Relaxed structures from a DFT study of the etch step (*N)2(*NH)Si(NH2) + HF(g) → (*N)2SiF(NH2)···*NH2 (HF adding across the Si-N back bond (to *NH)) on amorphous Si3N4 with 4.3 NH2 and 4.3 NH per nm²

They can include metastable forms, forms that only their symmetry keeps from distorting, and reference structures, such as a clean host or a free molecule. Many lattices were held, and may come from another functional. Learned potentials proposed many of the starting structures, and made any amorphous part.

A slab (1 F, 29 H, 46 N and 31 Si atoms), relaxed in r2SCAN+rVV10 with the first 39 atoms held:
107
Lattice="10.7284 0 0 0.5929 10.8538 0 0 0 22.5" pbc="T T F"
H 2.188 4.547 6
H 5.754 2.33 6.18
H 10.494 4.261 6.169
H 3.997 7.335 6.398
H 6.981 8.052 6.418
H 3.483 2.948 6.589
H 6.258 10.457 6.727
H 5.228 4.859 6.786
Si 1.007 4.577 6.898
H 1.956 8.568 7.009
H 10.335 1.802 7.179
N 3.734 6.919 7.282
Si 5.192 1.868 7.478
N 3.711 2.662 7.536
N 8.811 6.255 7.483
H 2.967 10.382 7.474
N 5.474 0.144 7.553
H 8.732 0.884 7.606
H 11.187 8.916 7.608
N 0.959 6.191 7.706
Si 7.428 7.49 7.714
N 8.138 0.096 7.828
Si 4.791 5.75 7.882
Si 2.231 7.385 7.867
N 10.335 8.554 8.019
N 1.193 3.546 8.275
Si 10.277 6.88 8.401
N 3.258 10.443 8.433
Si 10.619 2.415 8.501
N 6.178 6.616 8.522
Si 6.697 0.455 8.707
N 6.376 2.136 8.839
Si 2.889 3.427 8.774
Si 9.291 9.658 8.783
Si 8.696 4.95 8.914
N 7.897 8.588 8.904
N 9.094 3.269 8.985
N 3.942 4.813 9.137
N 2.371 7.853 9.543
Si 2.265 0.797 9.61
N 0.544 1.137 9.55
Si 3.48 9.261 9.635
Si 7.493 3.037 9.835
N 9.806 5.952 9.789
N 7.27 4.743 9.884
N 3.077 2.262 9.996
N 4.978 8.646 10.018
Si 6.638 8.919 10.036
Si 6.423 6.205 10.22
N 7.1 10.535 10.338
N 9.644 10.542 10.307
Si 3.918 5.093 10.822
N 3.414 10.564 10.809
Si 10.539 0.255 10.882
Si 1.96 7.064 11.112
N 7.017 7.602 11.097
N 5.004 6.282 11.235
N 2.294 5.334 11.292
N 7.797 2.486 11.471
Si 10 5.758 11.462
Si 8.422 10.349 11.499
Si 3.661 2.453 11.614
N 4.651 3.79 11.587
Si 4.721 7.938 11.627
N 0.963 9.667 11.59
N 11.097 7.053 11.755
N 10.488 4.12 11.882
N 3.04 7.987 12.149
N 4.735 1.264 12.231
Si 9.447 2.732 12.235
N 10.52 1.348 12.25
N 8.942 8.881 12.347
Si 4.374 10.701 12.255
Si 1.433 4.261 12.409
Si 10.618 8.578 12.411
H 5.097 4.031 12.468
N 8.685 6.037 12.493
Si 6.435 1.791 12.557
N 2.238 2.719 12.582
Si 7.892 7.528 12.559
N 5.277 9.28 12.61
Si 2.133 9.355 12.829
N 7.393 0.412 12.889
Si 1.311 1.401 13.23
H 8.532 5.472 13.34
N 2.939 10.817 13.315
H 5.466 9.062 13.582
H 7.825 10.673 13.693
N 6.186 2.835 13.875
N 0.841 8.821 13.864
N 9.079 2.849 14.002
N 1.35 4.876 14.024
N 7.034 7.524 14.051
H 6.736 3.636 14.203
H 0.641 5.578 14.196
H 8.446 2.089 14.256
H 5.323 2.728 14.388
H 8.623 3.769 14.386
H 2.226 5.199 14.422
H 9.981 2.632 14.496
H 7.133 6.63 14.541
H 0.935 8.142 14.607
H 7.239 8.274 14.698
N 0.827 1.835 14.838
F 7.843 4.868 14.79
H 1.365 2.593 15.242
H 0.751 1.063 15.489
